Computed values

According to r²SCAN shifted to the HSE06 gap, Al2GaS6Sc (C2/c, No. 15) has a n(589 nm) at 6° from the a axis of 2.57, a real part of the refractive index for E ∥ b at 589 nm of 2.59 and a n(589 nm) nearly ⊥ ab of 2.66.
At the r²SCAN level, Co5PdSc6 (Cmmm, No. 65) shows a Sc 3d PDOS at E_F (states/eV/Sc atom) of 0.32, a Co 3d PDOS at E_F (states/eV/Co atom) of 0.14 and a Pd 4d PDOS at E_F (states/eV/Pd atom) of 0.059.
According to r²SCAN, Ba2F2OSe2V2 (I4/mmm, No. 139) has a ΔE_f of -2.66 eV/atom.
At the r²SCAN level, IrRhTa (P6_3/mmc, No. 194) shows a cell volume per atom of 15.2 Å^3/atom.
According to r²SCAN+rVV10, BrCl2INb (Immm, No. 71) has a hole effective mass along [100] of 6.0 m₀ and a hole effective mass along c of 49 m₀.
According to r²SCAN, ordered W0.375Mo0.625 (Im-3m, No. 229) has an absorptive part of the interband relative permittivity at 3 eV of 24 and an absorptive part of the interband relative permittivity at 5 eV of 26.
According to r²SCAN, YSc2 (C2/m) has a ⟨q_Bader⟩(Y) of 0.06 e and a ⟨q_Bader⟩(Sc) of 0.03 e.
According to HSE, InLa2Se5Zn (Cmc2_1, No. 36) has a calculated band gap including spin-orbit coupling of 0.00 eV.